Simulation summary

Within HSE06 hybrid DFT, an yttrium-for-germanium substitution next to a nitrogen-for-oxygen substitution in hexagonal GeO2 (lowest-energy configuration for each charge state) (remark: the pair may not be bound; the supercell may bias an open shell's anisotropy; not checked against measurements) is found to have a hydrostatic strain-induced shift in formation energy for charge state q = -1 at ΔV/V = -1.5%, with EF at the valence band maximum of 96 meV, a hydrostatic strain-induced shift in formation energy for charge state q = -1 at ΔV/V = +1.5%, with EF at the valence band maximum of -102 meV, a strain-induced shift in formation energy under +2% in-plane biaxial strain on (001), q = -1, EF = E_VBM of -233 meV, a formation enthalpy change of the defect in charge state -1 with uniaxial loading along [100] to -1% strain, preferred orientation, Fermi energy at the valence-band edge of -13 meV and a formation enthalpy change of the defect in charge state -1 with uniaxial loading along [100] to +1% strain, preferred orientation, Fermi energy at the valence-band edge of -75 meV.

Within r²SCAN on r²SCAN+rVV10 geometries, a surface Mo atom (bonded to O and 10 Mo, and to N of the adsorbate; 0.9 Å below the adsorbate-free surface's top heavy atom; one of 2 alike) beside reacted Hf(NEtMe)4 (split into C9H24HfN3 (on Mo and O) and C3H8N (on Mo)) on Mo(110), with half a layer of O in threefold hollows (2×1) (coverage 0.55 per nm²) (remark: other products may be lower) is found to have an initial-state Bader charge of Mo (no core hole) of 0.45 e, a Mo Bader charge (core-hole state, incl. hole charge) of 0.01 e and a CLS_max − CLS_min for Mo 3d5/2 over like atoms (initial state) of 0.09 eV.